| Crystal | Symmetry | System | Theory | Remark | Result |
|---|---|---|---|---|---|
| amorphous SiO₂ bearing 4.1 OH groups per square nanometer | - | C atom (in C9H24HfN3; bonded to 3 H and N; one of 3 alike) of the adsorbed product of the step O-H* + Hf(NEtMe)4 → O-Hf(NEtMe)3* + HNEtMe, coverage 0.69 × 10¹⁴ cm⁻² | r2SCAN+rVV10 | one small patch, and a learned potential made the glass; the surface is metastable, as it has a lower form; the product may have lower forms | distance from C to its nearest bonded H neighbour 1.09 Å; longest C–H bond length 1.10 Å; r(C-N) 1.45 Å; z coordinate relative to the highest non-hydrogen atom of the slab without adsorbate 4.1 Å |
| monoclinic InAl₇N₈ | No. 8 | Ta in an interstitial position, chemically ordered alloy | r2SCAN with HSE06 band edges | a lower state may be missing; an unsure finite-size correction | ZPL energy for hole capture by the +2 charge state 2.62 eV; relaxation energy for hole capture in charge state +2 0.60 eV; average phonon energy for hole capture in charge state +2 82 meV; lower-bound estimate of the Huang–Rhys parameter S for hole trapping in charge state +2 7.4; classical NMP hole-capture barrier (initial charge state +2) 1.67 eV; emission linewidth at 300 K for hole capture by the +2 charge state 0.55 eV |
| gaseous CFBr2I | - | name: dibromofluoroiodomethane | r2SCAN-D4//ωB97X-D3(BJ) | this method's mean absolute error is over its lab check's limit | vertical IE 9.41 eV |
| Si-H scission by F⁻ (aq., SiH(SiH₃)₂-H cluster for Si) | - | with 2 extra explicit water molecules and 1 M etchant, via an associative route | PBE0-D3(BJ)/SMD//B3LYP-D4 | this method missed its lab check | free energy of activation ΔG_act (25 °C, max. rise from reactants or any prior minimum) 108.2 kJ mol⁻¹; base-10 logarithm of the per-bond Eyring rate in s⁻¹ at 25 °C and an etchant concentration of 1 mol L⁻¹ -6.2 |
| Hf₀.₅Zr₀.₅O₂ (polar orthorhombic Pca2₁) doped with Ga on 6.25% of the cation sublattice and charge-balanced by vacancies on 1.56% of O sites | - | (111) thin film, in-plane biaxial strain -1%, one Hf₁₅Zr₁₅Ga₂O₆₃ quasirandom supercell, homogeneous ferroelectric switching along the polar/spacer layer-exchange path | HSE06 on r2SCAN+rVV10 geometries | not checked against measurements | barrier height for polarization switching 28.8 meV per formula unit |
| amorphous InGaZnO4 | - | O atom (bonded to 1 In, 1 Ga and 1 Zn; 3.13 Å from the defect) at interstitial H (charge -1; as H on metal; nearest metals In at 1.9 Å, In at 2.0 Å, Zn at 3.3 Å, Zn at 3.3 Å and Ga at 3.3 Å) | r2SCAN meta-GGA | such values missed their lab check; a learned potential made the glass; usually not the lowest form at this charge | ¹⁷O NMR quadrupolar coupling parameter C_Q 6.02 MHz; ηQ 0.54 |
| gas-phase ion-pair formation e⁻ + CH2FCH=CH2 → CH2FCHCH⁺ (rearranged) + H⁻ + e⁻ | - | parent molecule: 3-fluoropropene | B2GP-PLYP-D3(BJ)//ωB97X-D3(BJ) | not checked against measurements | 0 K thermochemical limit for the reaction 12.13 eV |
| the intermediate in the aqueous cleavage of the Ga-As bond of Ga(OH)2(H2O)-AsH2 (a cluster model of GaAs) by acid hydrolysis with H3O⁺ | - | 1 further explicit water, etchant at 1 mol/L, hydrolysis; at this point: with the bond whole and no new group other than water on the metal | B3LYP-D4/C-PCM | - | gallium–arsenic separation along the bond to the leaving group 2.468 Å |
| amorphous mixed oxide of indium, gallium and zinc in the atomic proportions 1:3:2 | - | O atom (bonded to 2 Ga and 1 Zn; 3.05 Å from the defect) at an O vacancy (charge +2; the missing O was bonded to 1 In and 2 Ga; nearest metals Ga at 2.3 Å, In at 2.3 Å, Ga at 2.8 Å, Ga at 3.2 Å and Ga at 3.2 Å) | r2SCAN meta-GGA | such values missed their lab check; a learned potential made the glass; the sign means little, as η is near 1 | ¹⁷O NMR quadrupolar coupling parameter C_Q 4.39 MHz; ηQ 0.97 |
| gaseous V(OMe)2 | - | name: dimethoxovanadium | binary-encounter-Bethe (BEB) theory on Hartree-Fock orbitals with an ωB97M-V threshold | not checked against measurements; Hartree-Fock's electronic state may differ from DFT's | peak electron-impact TICS 12.3 Å²; electron impact energy at maximum σ_ion 86 eV |
| Si(100)-(2×1), with one H on each dimer atom | - | HfCl4 adsorbed, 1.18 nm² cell | transition-state theory on rev-vdW-DF2//r2SCAN+rVV10 | not checked against measurements | lg(k_des/s⁻¹), molecular desorption, T = 150 °C 12.5 |
| cubic Pt | No. 225 | free-standing (110) slab, 0.42 nm thick,, 3-atomic-layer-thick film | r2SCAN on rescaled PBEsol geometries | - | max. site magnetic moment 0.56 μ_B; minimum local magnetic moment (negative if antiparallel to the largest) 0.23 μ_B; net magnetic moment per 3-atom cell (sum of atomic moments) 1.35 μ_B |
| Be + P system (two neutral atoms in free space) | - | lowest-lying state found, measured from the free-atom dissociation limit | scalar-relativistic LDA | not checked against measurements | interaction energy ΔE_int at 0.07 Å 7853.9 eV; interaction energy ΔE_int at 0.1 Å 4679.0 eV; interaction energy ΔE_int at 0.125 Å 3291.7 eV; interaction energy ΔE_int at 0.15 Å 2433.3 eV; interaction energy ΔE_int at 0.2 Å 1481.2 eV; interaction energy ΔE_int at 0.25 Å 992.7 eV |
| LaCl₃(10-10) | - | reaction La* + 3 Cl* + CH4(g) → La vacancy + LaCl2(CH3)(g) + HCl(g) at a top La atom (originally bonded to 8 Cl), 1.96 nm² surface cell | r2SCAN+rVV10 | this method missed its lab check on which materials etch | energy change of the overall reaction per etched atom 7.69 eV |
| half-slipped configuration for 1/6[11-2] slip on (111) in a random fcc Cu₀.₇₅Ni₀.₂₅ alloy | - | no segregation | r2SCAN meta-GGA | not checked against measurements; a lower, probably false magnetic state was set aside; this method probably overstates the magnetism | GSF energy 221 mJ/m² |
| wz-Ga₀.₇₅Sc₀.₂₅N with a cation-site La concentration of 16.7% | - | σ = 0, single SQS configuration, Ga₂₈Sc₁₂La₈N₄₈ | r2SCAN+rVV10 | this method missed its lab check | ordinary component of the high-frequency dielectric tensor, E ⊥ c 6.39; εzz^∞ (z ∥ c) 6.47 |
| clean Cu(111) | - | C atom (in C5O5W; bonded to O and W, and to Cu of the surface; one of 2 alike) of reacted W(CO)6 (split into C5O5W (on Cu) and CO (on Cu)), coverage 1.14 × 10¹⁴ cm⁻² | RPBE ΔSCF on r2SCAN+rVV10 geometries | its lab check passed, but had no case like this; other products may be lower | C 1s core-electron binding energy (CEBE) from EF on a scale anchored to one measured line 285.83 eV |
| an isolated pair of neutral Ne and Hg atoms | - | lowest electronic state found, head-on collision, by centre-of-mass energy | scalar-relativistic LDA | not checked against measurements | distance of closest approach at 1 eV 2.105 Å; distance of closest approach at 3 eV 1.836 Å; distance of closest approach at 10 eV 1.540 Å; distance of closest approach at 30 eV 1.280 Å; distance of closest approach at 100 eV 0.999 Å; distance of closest approach at 300 eV 0.757 Å |
| aqueous reaction Hf(OH)₃-OSi(OH)₃ + HF (Hf–O cleavage, Hf silicate cluster model) | - | microsolvated by 3 extra waters, 1 mol/L etchant, metal binds the entering ligand first | ωB97M-V/C-PCM//B3LYP-D4 | this method missed its lab check; includes the metal's uptake of water; the metal may hold too few waters; forms with a further bridge, which can be much lower, were left out | ΔG(separated reactants → product complex) at 25 °C -89.9 kJ mol⁻¹ |
| amorphous In-Ga-Zn oxide (In:Ga:Zn = 4:2:3) | - | O atom (bonded to 3 In; to 3 In and 1 Zn without the defect; 2.70 Å from the defect) at an O vacancy (charge +2; the missing O was bonded to 2 In and 1 Zn; nearest metals Zn at 2.0 Å, In at 2.4 Å, In at 2.6 Å, In at 3.1 Å and Zn at 3.1 Å) | r2SCAN meta-GGA | not checked against measurements; a learned potential made the glass; without the cell's charged background, about 0.2 eV higher per unit of positive charge; with the core hole its sign may differ | O 1s binding energy shift in the initial-state approximation, relative to the O mean in the pristine film 0.23 eV; initial-state ΔBE(O 1s) vs. the same atom without the defect 0.40 eV |
| F⁻-assisted Si–O hydrolysis step in the aqueous etching of SiO₂ (modeled by the Si(OSiH₃)F₂-OSiH₃ cluster) | - | with 3 extra explicit water molecules and 1 M etchant, via an associative route | ωB97M-V/C-PCM//B3LYP-D4 | this method missed its lab check; the change with temperature is unreliable | base-10 logarithm of the per-bond Eyring rate in s⁻¹ at 80 °C and an etchant concentration of 1 mol L⁻¹ 5.0 |
| 2H-AlN | - | Al-site Ru, q = +1, without phonon-carrier scattering, orientational average | PBEsol (partly with r2SCAN force constants) + T-matrix and Boltzmann transport | the same calculation in r2SCAN missed its lab check on dopants that give free carriers; the defect's scattering is probably a little low; from a small supercell, whose images affect the defect strongly | n_defect for a 10% reduction in κL at 300 K 2.7e+18 cm⁻³; n_defect for a 50% reduction in κL at 300 K 4.9e+19 cm⁻³ |
| surface-bound AlH₂F on aluminum-terminated Al₃Ta(110) | - | - | rev-vdW-DF2 | this method missed its lab check | adsorption energy ΔE_ads (exothermic negative) -2.03 eV; formation energy w.r.t. Al(s) + HF(g) + H₂(g) -2.47 eV |
| β-Si3N4(0001) with 6.0 NH2 and 6.0 NH per nm² | - | band of the symmetric N-C stretch of CH3 bonded to N (mixed with the rock of CH3 bonded to N; one mode per cell) at the reacting site after the step N-H* + SiMe2(NMe2)2 → N-SiMe2(NMe2)* + HNMe2, 1.5 nm² cell | rev-vdW-DF2 | the product may have lower forms | avg. bond length (stretching bonds) 1.457 Å |